Simulation summary

* KMnInF6 (P-31c): r2SCAN+U size of the Mn NMR quadrupolar coupling CQ 14.8 MHz, position of the highest-frequency peak in the manganese NQR spectrum 4.45 MHz, principal component of the electric field gradient at the indium site 3.97 ×10²¹ V/m², asymmetry parameter of the electric field gradient at In 0.00, size of the In NMR quadrupolar coupling CQ 74.1 MHz, position of the highest-frequency peak in the indium NQR spectrum 12.3 MHz
* monoclinic K2HfBr4Cl2 (C2/m): r2SCAN+rVV10 size of the Hf NMR quadrupolar coupling CQ 979 MHz, position of the highest-frequency peak in the hafnium NQR spectrum 209 MHz, principal component of the electric field gradient at the bromine site 11.7 ×10²¹ V/m², asymmetry parameter of the electric field gradient at Br 0.28, size of the Br NMR quadrupolar coupling CQ 87.6 MHz, position of the highest-frequency peak in the bromine NQR spectrum 44.3 MHz
* La2Co2Si (C2/c): r2SCAN size of the Co NMR quadrupolar coupling CQ 69.8 MHz, position of the highest-frequency peak in the cobalt NQR spectrum 14.9 MHz, principal component of the electric field gradient at the silicon site -2.54 ×10²¹ V/m², asymmetry parameter of the electric field gradient at Si 0.56
* monoclinic C12H9MnO3S (P21/m): r2SCAN+rVV10 size of the S NMR quadrupolar coupling CQ 24.8 MHz, position of the highest-frequency peak in the sulfur NQR spectrum 12.4 MHz
* tetragonal YAgOTe (P4/nmm): r2SCAN size of the O NMR quadrupolar coupling CQ 0.034 MHz, position of the highest-frequency peak in the oxygen NQR spectrum 0.010 MHz, principal component of the electric field gradient at the tellurium site 25.4 ×10²¹ V/m², asymmetry parameter of the electric field gradient at Te 0.00
* tetragonal CoNi2PdN (P4/mmm): r2SCAN size of the Ni NMR quadrupolar coupling CQ 9.33 MHz, position of the highest-frequency peak in the nickel NQR spectrum 4.84 MHz, principal component of the electric field gradient at the nitrogen site -0.85 ×10²¹ V/m², asymmetry parameter of the electric field gradient at N 0.00, size of the N NMR quadrupolar coupling CQ 0.422 MHz, position of the highest-frequency peak in the nitrogen NQR spectrum 0.316 MHz
* orthorhombic Ti2NiN (Cmcm): r2SCAN size of the N NMR quadrupolar coupling CQ 0.109 MHz, position of the highest-frequency peak in the nitrogen NQR spectrum 0.084 MHz
* Sc3Pd2In (P4/mmm): r2SCAN size of the In NMR quadrupolar coupling CQ 138 MHz, position of the highest-frequency peak in the indium NQR spectrum 23.1 MHz
* CaIn2P2 (R-3m): r2SCAN+rVV10 size of the In NMR quadrupolar coupling CQ 195 MHz, position of the highest-frequency peak in the indium NQR spectrum 32.5 MHz, principal component of the electric field gradient at the phosphorus site -2.46 ×10²¹ V/m², asymmetry parameter of the electric field gradient at P 0.00
* monoclinic CaMgGe2S6 (C2/c): r2SCAN size of the Mg NMR quadrupolar coupling CQ 11.5 MHz, position of the highest-frequency peak in the magnesium NQR spectrum 3.44 MHz, principal component of the electric field gradient at the germanium site -6.69 ×10²¹ V/m², asymmetry parameter of the electric field gradient at Ge 0.90, size of the Ge NMR quadrupolar coupling CQ 31.7 MHz, position of the highest-frequency peak in the germanium NQR spectrum 4.92 MHz
* tetragonal CuAu5Bi (P4/mmm): r2SCAN size of the Bi NMR quadrupolar coupling CQ 94.0 MHz, position of the highest-frequency peak in the bismuth NQR spectrum 15.7 MHz
* tetragonal KNaEuNbO5 (P4/nmm): r2SCAN size of the Na NMR quadrupolar coupling CQ 1.95 MHz, position of the highest-frequency peak in the sodium NQR spectrum 0.974 MHz, principal component of the electric field gradient at the niobium site 9.40 ×10²¹ V/m², asymmetry parameter of the electric field gradient at Nb 0.00, size of the Nb NMR quadrupolar coupling CQ 72.7 MHz, position of the highest-frequency peak in the niobium NQR spectrum 12.1 MHz
* orthorhombic Cs6SCl2 (Pnnm): r2SCAN+rVV10 size of the Cl NMR quadrupolar coupling CQ 0.419 MHz, position of the highest-frequency peak in the chlorine NQR spectrum 0.213 MHz
* hexagonal LaNiSi (P63/mmc): r2SCAN size of the Ni NMR quadrupolar coupling CQ 11.1 MHz, position of the highest-frequency peak in the nickel NQR spectrum 5.55 MHz, principal component of the electric field gradient at the silicon site 0.56 ×10²¹ V/m², asymmetry parameter of the electric field gradient at Si 0.00
* tetragonal NbVPt6 (P4/mmm): r2SCAN size of the V NMR quadrupolar coupling CQ 1.36 MHz, position of the highest-frequency peak in the vanadium NQR spectrum 0.292 MHz
* monoclinic TlAgMnBr4 (P21/m): r2SCAN+U+rVV10 size of the Mn NMR quadrupolar coupling CQ 20.8 MHz, position of the highest-frequency peak in the manganese NQR spectrum 5.67 MHz